Compound & System & Functional & Remark & Reaction energy with each species adsorbed separately [eV] \\
\hline
reaction Ir(MeCp)(cod)* → Ir(cyclo[CCH2CH2CHCHCH2CH2CH])(MeCp)* + H* on Ir(100) & cod: 1,5-cyclooctadiene & r2SCAN+rVV10//rev-vdW-DF2 & this method puts whole depositions too far uphill; an adsorbate's ring lies on the surface, and has nearly left its metal & -3.86 \\